Simulation summary

formula & space group & system & method & remark & result \\
\hline
BeCdHgTe3 & P3m1 & - & PBEsol & - & lowest optical phonon at the zone centre (negative if imaginary) 23.22 cm⁻¹ \\
tetragonal Ag$_2$Hg$_2$S$_4$Ti & I$\bar{4}$2m, tetragonal & - & PBEsol & - & lowest optical phonon at the zone centre (negative if imaginary) -59.15 cm⁻¹ \\
cubic AsErNi & F$\bar{4}$3m, cubic & - & r²SCAN & - & lowest optical phonon at the zone centre (negative if imaginary) 173.4 cm⁻¹ \\
trigonal HfS$_2$Se$_4$Zr$_2$ & P3m1, trigonal & - & rev-vdW-DF2 & - & lowest optical phonon at the zone centre (negative if imaginary) 21.25 cm⁻¹ \\
hexagonal AlC$_2$PbSc$_4$ & P$\bar{6}$m2, hexagonal & - & PBEsol & - & lowest optical phonon at the zone centre (negative if imaginary) 56.45 cm⁻¹ \\
monoclinic C$_7$H$_{10}$O$_5$ & P2$_1$, monoclinic & P = 1 GPa & r²SCAN+D3(BJ) & - & lowest optical phonon at the zone centre (negative if imaginary) 56.86 cm⁻¹ \\
rhombohedral Mo$_{15}$Se$_{19}$Sn$_2$ & R$\bar{3}$c, rhombohedral & under biaxial strain of -2% in the (0001) plane & PET-MAD-S 1.6 (machine-learned potential) & - & lowest optical phonon at the zone centre (negative if imaginary) -38.10 cm⁻¹ \\
cubic MgNV$_3$ & Pm$\bar{3}$m, cubic & - & PBEsol & - & lowest optical phonon at the zone centre (negative if imaginary) 143.3 cm⁻¹ \\
ZrMoSi & P-62m & - & PBEsol & - & lowest optical phonon at the zone centre (negative if imaginary) 119.7 cm⁻¹ \\
tetragonal AlTa$_5$W$_4$ & P4/mmm, tetragonal & - & HSE06 & - & lowest optical phonon at the zone centre (negative if imaginary) 44.85 cm⁻¹ \\
tetragonal Al$_2$O$_5$Sr$_2$ & P4/mmm, tetragonal & - & rigid-ion Morse (force field) & - & lowest optical phonon at the zone centre (negative if imaginary) 129.7 cm⁻¹ \\
Sc2In2GaN5 & R-3m & - & PBEsol0 & - & lowest optical phonon at the zone centre (negative if imaginary) 83.22 cm⁻¹ \\
rhombohedral ordered CdS$_{0.6}$Se$_{0.2}$Te$_{0.2}$ & R3m, rhombohedral & - & SevenNet-l3i5 (machine-learned potential) & - & lowest optical phonon at the zone centre (negative if imaginary) 34.07 cm⁻¹ \\
orthorhombic CdMg$_2$Se$_4$Sn & Pmm2, orthorhombic & - & MACE-MPA-0 (machine-learned potential) & - & lowest optical phonon at the zone centre (negative if imaginary) 38.08 cm⁻¹ \\
tetragonal Al$_4$Ba & I4/mmm, tetragonal & under biaxial strain of -0.75% in the (001) plane & PBEsol & - & lowest optical phonon at the zone centre (negative if imaginary) 84.38 cm⁻¹ \\
hexagonal HLaSe & P$\bar{6}$m2, hexagonal & - & BEEF-vdW & - & lowest optical phonon at the zone centre (negative if imaginary) 137.9 cm⁻¹; onset of strong absorption (10 per μm) 2.778 eV; reflectance at 589 nm 27.31 %; refractive index at 589 nm 3.189; extinction coefficient at 589 nm 0.000; refractive index at 193 nm 1.681 \\
hexagonal Au$_3$CaNi$_2$ & P6/mmm, hexagonal & - & PBEsol & - & lowest optical phonon at the zone centre (negative if imaginary) 41.28 cm⁻¹ \\
monoclinic ClF$_5$K$_3$Rh & Cm, monoclinic & - & PBEsol & - & lowest optical phonon at the zone centre (negative if imaginary) -51.80 cm⁻¹; mean electronic relative permittivity 2.176; long-wavelength refractive index (mean over directions) 1.475 \\
orthorhombic GeHf$_2$NbSi$_2$ & Cmmm, orthorhombic & - & PBEsol & - & lowest optical phonon at the zone centre (negative if imaginary) 23.83 cm⁻¹ \\
monoclinic Ag$_3$BiCd$_2$O$_6$ & C2/m, monoclinic & - & PBEsol & - & lowest optical phonon at the zone centre (negative if imaginary) 31.45 cm⁻¹ \\
NbCu7 & Fm-3m & - & HISS & doubtful & lowest optical phonon at the zone centre (negative if imaginary) 73.41 cm⁻¹ \\
tetragonal ordered CdS$_{0.25}$Se$_{0.25}$Te$_{0.5}$ & I$\bar{4}$2m, tetragonal & - & Stillinger-Weber (force field) & - & lowest optical phonon at the zone centre (negative if imaginary) 90.30 cm⁻¹ \\
BaIn6Si2 & P4/mmm & - & PET-OMAD-S (machine-learned potential) & - & lowest optical phonon at the zone centre (negative if imaginary) 24.51 cm⁻¹ \\
orthorhombic FeGaV$_2$ & Ama2, orthorhombic & - & MACE-MPA-0 (machine-learned potential) & - & lowest optical phonon at the zone centre (negative if imaginary) 104.3 cm⁻¹ \\
tetragonal AlBNa$_2$Se$_4$ & I$\bar{4}$, tetragonal & - & SevenNet-l3i5 (machine-learned potential) & - & lowest optical phonon at the zone centre (negative if imaginary) 54.13 cm⁻¹ \\
Hf3Pd2Al3 & P-62m & - & PET-MAD-S 1.6 (machine-learned potential) & - & lowest optical phonon at the zone centre (negative if imaginary) 82.93 cm⁻¹ \\
VIrRhCo & Pmmm & - & SevenNet-l3i5 (machine-learned potential) & - & lowest optical phonon at the zone centre (negative if imaginary) 53.80 cm⁻¹ \\
rhombohedral FePd & R$\bar{3}$m, rhombohedral & - & EAM (force field) & - & lowest optical phonon at the zone centre (negative if imaginary) 106.4 cm⁻¹ \\
orthorhombic MgPb$_3$S$_4$ & Pmn2$_1$, orthorhombic & - & PET-MAD-S 1.6 (machine-learned potential) & - & lowest optical phonon at the zone centre (negative if imaginary) 17.94 cm⁻¹ \\
Sr4Hg3Ga & Pmm2 & - & PBEsol & - & lowest optical phonon at the zone centre (negative if imaginary) 27.12 cm⁻¹ \\
TiSiC2 & P63mc & - & PET-OMat-S (machine-learned potential) & - & lowest optical phonon at the zone centre (negative if imaginary) 86.72 cm⁻¹ \\
monoclinic Au$_6$Fe$_2$Ni & C2/m, monoclinic & - & MACE-MPA-0 (machine-learned potential) & - & lowest optical phonon at the zone centre (negative if imaginary) 53.57 cm⁻¹ \\